DFT results

a-In-Ga-O (cation ratio In:Ga = 1:5), Ga atom (bonded to 4 O at 1.79 to 1.92 Å), pristine, quenched model 3 / r²SCAN with semicore states (remark: such values missed their lab check; a learned potential made the glass) / ⁷¹Ga quadrupole coupling C_Q (eQV_zz/h): 15.8 MHz
amorphous phase of In-Ga-Zn-O with 1:4:1 cation stoichiometry, Ga atom (bonded to 5 O at 1.88 to 2.11 Å), pristine, quenched model 7 / LAK on r²SCAN geometries (remark: such values missed their lab check; a learned potential made the glass) / ⁷¹Ga quadrupole coupling C_Q (eQV_zz/h): -7.7 MHz